DFT results

PBEsol + transition-state theory with r2SCAN vibrations run on OsSi in Pm-3m, 0.2 at.% excess Si (remark: the same calculation in r2SCAN missed its lab check on diffusion in compounds; a lower path may exist) finished: Arrhenius activation energy of the Os net-transport diffusion coefficient (not the tracer one) at 300 °C = 3.32 eV, log10 D_Os (cm²/s) at 100 °C, net transport, not tracer = -53.0, log10 D_Os (cm²/s) at 300 °C, net transport, not tracer = -37.3, log10 D_Os (cm²/s) at 400 °C, net transport, not tracer = -33.0